First-principles data

* single Ni adatom at a close-packed step of Cu(100): transition-state theory on r²SCAN+rVV10 (remark: this method missed its lab check on barriers) edge-diffusion jump rate per path along the base of the step at 25 °C 410000 s⁻¹, edge-diffusion jump rate per path along the base of the step at 100 °C 1.1e+07 s⁻¹, edge-diffusion jump rate per path along the base of the step at 250 °C 4.7e+08 s⁻¹, edge-diffusion jump rate per path along the base of the step at 400 °C 3.8e+09 s⁻¹